DFT results

Compound  Space group  Case  Theory  Remark  Result
bare Ru(0001)  -  reaction Al(iBu)3 → AlC4H9* + C4H9* + C4H9* (in which further bonds part too; Al(iBu)3 = triisobutylaluminium), 1.57 nm² cell, gas at 10 Pa  transition-state theory on rev-vdW-DF2//r²SCAN+rVV10  this method missed its lab check on sticking probabilities; an upper limit; no saddle was found  log10 of the reactive sticking coefficient at 250 °C 0.0
polar Pca21 HfO2 containing 6.25 Y atoms per 100 cation sites and 1.56 compensating vacancies per 100 O sites (dopants successively filling adjacent cation sheets normal to [001])  -  variable-cell relaxation to zero stress, Hf30Y2O63 supercell  r²SCAN+rVV10  -  mean static relative permittivity at constant strain 21.2; static dielectric constant for E ∥ a (long axis), clamped cell 18.9; constant-strain static dielectric constant, b-axis component 22.3; ε_cc(0) at fixed strain, c being the polar axis 22.4
HfSiO4  I41/amd  vacancy of Hf next to interstitial H, charge 0, spin 1/2, about C1 symmetry  HSE06  this charge is never the stable one  total spin population on the H atoms 0.00 electrons; total spin population on the Hf atoms -0.01 electrons; total spin population on the O atoms 1.01 electrons; total spin population on the Si atoms -0.01 electrons
wurtzite Al0.75Sc0.25N with Hf on 8.33% of the cation sites and C on 8.33% of the anion sites  -  stress-free, one quasi-random Al32Sc12Hf4C4N44 cell, lowest unconstrained path found for polarization reversal in 48 formula units  HSE06 on r²SCAN+rVV10 geometries  not checked against measurements  ferroelectric switching energy barrier 58.9 meV per formula unit
amorphous TiO2 with 4.1 OH/nm²  -  reaction [C4H9S]* + MoO2Cl2 → Cl* + [C4H9S]MoO2Cl at a full inhibitor layer of butanethiol (bound by BuSH + OH* → C4H9S* + H2O; 2.7 per nm²), less one molecule per cell,, surface cell area 1.46 nm², p = 10 Pa  transition-state theory on ωB97M-V//r²SCAN+rVV10  not checked against measurements; no saddle was found; one patch of a glass that a learned potential made; the adsorbed product is only the whole precursor, with a bridging ligand; the products lie above the transition state; with estimated vibrations  log10 of net reaction events per site per second at 250 °C, disregarding competing reactions 4.1; log10 of net reaction events per site per second at 400 °C, disregarding competing reactions 4.1; log10 of net reaction events per site per second at 550 °C, disregarding competing reactions 4.1
Si(100)-(2×1) with one F on each dimer atom and adsorbed MoO2Cl2  -  molecular adsorption, coverage 0.85 nm⁻²  HSE06-D3//r²SCAN+rVV10  not checked against measurements; a bond of the surface opens  adsorption energy, negative when adsorption is favourable -0.93 eV
Li  Fm-3m  -  HSE06  not checked against measurements  ρ₀ × λ, isotropic constant electron mean free path 9.63 ×10⁻¹⁶ Ω m²
CF3 on an a-HfO2 surface with an OH density of 6.7 nm⁻²  -  molecular adsorption, coverage 0.84 nm⁻²  r²SCAN+rVV10  one small patch, and a learned potential made the glass  shortest C-O bond length between adsorbate and surface 1.31 Å; minimum H-bond length, surface O-H···F (H···acceptor distance) 2.02 Å; largest change in C-F bond length on adsorption 0.045 Å
WO2Cl2 adsorbed on the Si-terminated (112) surface of tetragonal WSi2  -  -  rev-vdW-DF2  -  change in zero-point vibrational energy (ZPVE) upon adsorption 0.02 eV; q_ads (Bader) -1.88 e; adsorbate-induced work function change, one adsorbate per 1.24 nm² 0.49 eV; highest unscaled harmonic adsorbate frequency ω_max 640 cm⁻¹
Cu_Co in CoSi(100) (Co/Si-terminated, site depth 0.1 Å)  -  -  r²SCAN+rVV10 on rescaled rev-vdW-DF2 geometries  the same calculation in rev-vdW-DF2 missed its lab check on pure metals; the slab may have a lower magnetic state; the clean slab may be magnetic  substitution energy of Cu for Co relative to solid Cu and ferromagnetic bulk Co 0.14 eV
InGaZnO4 (amorphous, quench rate = 270 K/ps)  -  O atom (neighbours Ga at 1.90 Å (which has 5 O), Ga at 2.00 Å (5 O), In at 2.16 Å (4 O); 3.54 Å from the defect) at an O vacancy holding one H (charge 0; as H on metal; the missing O was bonded to 2 In and 1 Ga; nearest metals In at 2.0 Å, Zn at 2.2 Å, Zn at 2.6 Å, Zn at 2.7 Å and Ga at 2.9 Å)  LAK on r²SCAN geometries  a learned potential made the glass; it may ionize in a larger cell  integrated s spin density within the atom's PAW sphere 0.008 electrons; p-electron spin moment of the atom within its PAW sphere 0.058 electrons
bare (111) surface of cubic bixbyite In2O3  -  surface O atom (bonded to 3 In, and to Si of the adsorbate; 0.2 Å above the adsorbate-free surface's top heavy atom) beside reacted SiMe3Cl (split into C3H9Si (on O) and Cl (on In)), adsorbate coverage of 0.56 per nm²  r²SCAN on r²SCAN+rVV10 geometries  other products may be lower  ground-state Bader charge of O -1.47 e; Bader charge on O in the core-hole state, including the charge of the hole -0.91 e
Au_ad on free-standing puckered single-layer SnS  -  -  dielectric-dependent range-separated hybrid r²SCAN  such values missed their lab check  transition level ε(+/0) measured from the VBM 1.48 eV; donor ionization energy (+/0) 1.60 eV; Fermi-level position of the +1/0 charge-state transition, with the vacuum level as zero -4.19 eV; acceptor ionization energy (0/−) 1.70 eV; transition level ε(0/−) measured down from the CBM 1.38 eV; Fermi-level position of the 0/-1 charge-state transition, with the vacuum level as zero -3.97 eV
polar Pca2₁ HfO2 with cation-site fractions of 3.12% Y and 3.12% Ta  -  fully relaxed, one Hf30YTaO64 SQS, uniform switching through the tetragonal P4_2/nmc structure  PBEsol  not checked against measurements  ferroelectric switching energy barrier 73.5 meV per formula unit; energy of the switched state referenced to the as-built state, dopants staying on the same sites -1.5 meV per formula unit; half the switched polarization along c 54.1 μC/cm2
amorphous Ga-Zn mixed oxide with a molar Ga-to-Zn ratio of 1:2  -  Ga atom (neighbours O at 1.83, 1.86, 1.86 and 1.90 Å; nearest metal Ga at 3.00 Å; 2.71 Å from the defect) at interstitial H (charge 0; as H on metal; nearest metals Zn at 1.7 Å, Ga at 1.9 Å, Ga at 2.7 Å, Zn at 2.9 Å and Ga at 2.9 Å)  LAK on r²SCAN geometries  a learned potential made the glass; the structure isn't a minimum in HSE06; the isotropic part lacks core polarization; this form is never the stable one in HSE06  A_iso(⁶⁹Ga) -31.3 MHz; principal hyperfine parameter A_ii(⁶⁹Ga), smallest by absolute value -30.0 MHz; principal ⁶⁹Ga hyperfine coupling constant of intermediate magnitude -31.6 MHz; ⁶⁹Ga hyperfine tensor eigenvalue of greatest magnitude -32.3 MHz
metal–insulator–metal stack of a-SiO2 between TaN(001) electrodes, with 4.0 more O atoms per nm²  -  int. 1  PBEsol  one small model of the interface; the same calculation in HSE06 failed its lab check  E_CBM(oxide) − E_F 2.63 eV
monoclinic zirconium oxide  -  complex formed by interstitial oxygen and interstitial oxygen, lowest-energy configuration for each charge state  HSE06  not checked against measurements  ΔE_f (q = +2, E_F = E_VBM) at a hydrostatic volume change ΔV/V_0 = -1.5% 161 meV; ΔE_f (q = +2, E_F = E_VBM) at a hydrostatic volume change ΔV/V_0 = +1.5% -178 meV; ΔE_form (-2% biaxial strain, (001) plane, q = +2, E_F at VBM) 135 meV; ΔE_form (+2% biaxial strain, (001) plane, q = +2, E_F at VBM) -144 meV; change in defect formation energy at -1% strain under uniaxial stress along [100], charge state +2, Fermi level at the VBM 3 meV; change in defect formation energy at +1% strain under uniaxial stress along [100], charge state +2, Fermi level at the VBM -5 meV
nickel monoaluminide  Pm-3m, cubic  tantalum impurity atoms dissolved, element-rich limits at μ_i = μ_i(pure element) or where a vacancy formation energy reaches zero, other compounds neglected  optB86b-vdW on r²SCAN geometries  the same calculation in r2SCAN missed its lab check; this route is in doubt  equilibrium E_a for Ni-vacancy-assisted diffusion from the ground-state site, Ni-rich 6.28 eV; Ni-rich equilibrium activation enthalpy of diffusion via V_Al, with its most stable site as the zero of energy 2.46 eV; Al-rich equilibrium activation enthalpy of diffusion via V_Ni, with its most stable site as the zero of energy 3.09 eV; equilibrium E_a for Al-vacancy-assisted diffusion from the ground-state site, Al-rich 3.52 eV
(2×1) phase of Cl-covered Ge(001)  -  reaction P(SiH3)3(g) + Cl* → P(SiH3)2* + SiH3Cl(g) (exchange with a surface group; the two bonds swap partners) at a surface Ge atom, A = 2.56 nm² per surface cell  HSE06-D3(BJ)//r²SCAN+rVV10  not checked against measurements  ΔE_ads before reaction (negative if bound) -0.52 eV; energy of the separated products relative to the separated reactants -0.55 eV; reaction energy to the adsorbed product state, referenced to the separated reactants, before desorption -0.71 eV; ΔE_des of the gaseous product 0.16 eV
asymmetric Σ9 (111)/(-1-15) grain boundary in FCC Ir with tilt axis [1-10]  -  -  LAK + Landauer transport  the same calculation in r2SCAN missed its lab check  areal resistance 0.536 fΩ m²; R̄ (incident from (111) grain) 48.9 %; R̄ (incident from (-1-15) grain) 52.7 %; specific Landauer conductance (per unit area) 0.9475 ×10¹⁵ S/m²
wurtzite-type GaN with scandium substituted on 25% of the cation sites  -  (0001) epitaxial film, biaxial strain of +2%, alloy modelled by one Ga36Sc12N48 SQS, spatially uniform P reversal passing through hexagonal BN-like layers  r²SCAN+rVV10  -  volume per cation at the transition state 22.73 Å³; c/a at the transition state 1.419; calculated band gap (at the transition state) 2.2 eV
single-layer WSe2 with an amorphous HfO2 overlayer  -  Hf atom (bonded to 5 O at 1.96 to 2.18 Å; 1.6 Å into the amorphous HfO2 from the interface) in a stack  HSE06 ΔSCF on HSE06+D3(BJ) geometries  atoms' shifts narrowly missed their lab check; one small model of the interface; the frozen core made Hf's shifts 21% too large in test molecules  Hf 4f core-level shift with respect to the mean binding energy in the a-HfO2 interior 0.10 eV
amorphous 1:1:4 indium-gallium-zinc oxide  -  O atom (neighbours Zn at 1.96 Å (which has 4 O), Zn at 2.01 Å (4 O), In at 2.10 Å (5 O), In at 2.23 Å (5 O); 2.5 Å from the defect) at interstitial H (charge 0; as H on metal; nearest metals Zn at 1.8 Å, Zn at 2.0 Å, In at 2.4 Å, Zn at 2.6 Å and In at 3.0 Å)  LAK on r²SCAN geometries  a learned potential made the glass; the structure isn't a minimum in HSE06; this form is never the stable one in HSE06  ¹⁷O isotropic hyperfine coupling constant -24.3 MHz; smallest-magnitude principal value of the ¹⁷O hyperfine tensor -13.7 MHz; intermediate-magnitude principal component of the oxygen-17 hyperfine interaction -13.8 MHz; oxygen-17 principal hyperfine parameter A of largest magnitude -45.3 MHz
wurtzite-type Al0.83Sc0.17N with indium substituted on 12.5% of the cation sites  -  fully relaxed Al34Sc8In6N48 supercell, one special quasi-random structure  r²SCAN+rVV10  -  cell volume normalized per cation site 23.04 Å³; ratio of lattice constants c/a 1.581; mean u parameter 0.3854
N2 molecule at an interstitial site in amorphous InGaZnO with an In:Ga:Zn ratio of 2:1:3  -  mean of sites neighboring voids, ε_F at the CBM, chemical potential set by N2 gas  DD-PBE0  a learned potential made the glass; not checked against measurements; without dispersion  defect formation energy E^f[X^q] for q = 0 1.79 eV
charge-compensated Yb-doped tetragonal Hf0.5Zr0.5O2 (P42/nmc) with Yb on 18.8% of cation sites and vacancies on 4.69% of O sites  -  fully relaxed Hf13Zr13Yb6O61 supercell, one special quasi-random structure  r²SCAN+rVV10  not checked against measurements; nearer to cubic than to tetragonal  K_VRH 194 GPa; VRH shear modulus 70 GPa
unsupported 6-cation-layer Hf0.5Zr0.5O2 (001) slab cleaved from the monoclinic P21/c phase  -  27 Å² in-plane cell with alternate Hf and Zr layers, 2 O replaced by 2 × 2 F at each of the two surfaces  HSE06 on r²SCAN+rVV10 geometries  this method missed its lab check; the k-mesh can miss a band edge  bulk-referenced ionization potential (average of the two surfaces) 10.27 eV
SiHI2 adsorbate on (021)-oriented C49 TiSi2 terminated by its Si plane (lattice constants a < c < b)  -  -  rev-vdW-DF2  this method missed its lab check; the surface itself rearranges; some starts fell apart, so it may be short-lived  reaction energy to form it from the gases HI, SiH4 and H2 -2.74 eV
a-Si3N4 with 4.3 NH2/nm² and 4.3 NH/nm²  -  etch step (*N)3Si(NH2) + HF(g) → (*N)3SiF + NH3(g) (HF replacing NH2), Si site, reactant r(Si-N) = 1.73, 1.73, 1.79, 1.79 Å, rupture of the 1.73 Å bond, A_cell = 1.16 nm²  transition-state theory on r²SCAN+rVV10  this method missed its lab check on barriers; its edge-sharing tetrahedra may be unusually reactive; one patch of a glass that a learned potential made; one site of one small amorphous model; the surface is metastable, as it has a lower form  common logarithm of the rate in s⁻¹ per empty site for crossing the barrier from the gas at 1 Torr and 250 °C 0.5; common logarithm of the rate in s⁻¹ per empty site for crossing the barrier from the gas at 1 Torr and 600 °C 1.2; log10 of the forward rate constant (s⁻¹) at 25 °C, starting from the adsorbed reactant -7.4; log10 of the forward rate constant (s⁻¹) at 250 °C, starting from the adsorbed reactant 1.1; log10 of the forward rate constant (s⁻¹) at 600 °C, starting from the adsorbed reactant 5.6
amorphous In-Ga mixed oxide with a molar In-to-Ga ratio of 1:5  -  Ga atom (neighbours O at 1.85, 1.86, 1.88 and 1.90 Å; nearest metal Ga at 2.77 Å; 3.15 Å from the defect) at an O vacancy (charge +2; the missing O was bonded to 3 Ga; nearest metals Ga at 2.1 Å, Ga at 2.6 Å, Ga at 2.7 Å, Ga at 3.1 Å and Ga at 3.4 Å)  LAK on r²SCAN geometries  such values missed their lab check; a learned potential made the glass; includes a lasting rearrangement of the glass; the sign means little, as η is near 1  C_Q(⁷¹Ga) 10.6 MHz; asymmetry parameter of the nuclear quadrupole interaction 0.89
H2 interstitial in amorphous In-Zn oxide with a cation ratio of In:Zn = 5:1  -  void-adjacent site average  r2SCAN  a learned potential made the glass; not checked against measurements  lowest single-hop barrier for H2 dissociation into a metal-bound H and a hydroxyl in charge state 0 0.70 eV; lowest single-jump migration energy E_m of H2 (charge 0) 0.88 eV
amorphous In-Ga-Zn oxide (In:Ga:Zn = 1:3:6)  -  O atom (bonded to 1 Ga and 3 Zn; 3.31 Å from the defect) at interstitial H (charge +1; as a hydroxyl; nearest metals Zn at 2.5 Å, Zn at 2.5 Å, Zn at 2.5 Å, In at 2.6 Å and Zn at 3.1 Å)  r2SCAN  such values missed their lab check; a learned potential made the glass  NQCC C_Q for ¹⁷O 3.30 MHz; asymmetry parameter of the nuclear quadrupole interaction 0.59